BiScIn [No. 129], in the unit cell of MgScBi / SCAN / DOS within ~0.2 eV of EF 0.790 states/eV per atom
SnZn4SiO8 [No. 156] / BLYP+D3 / formation energy from the elements -1.75 eV atom⁻¹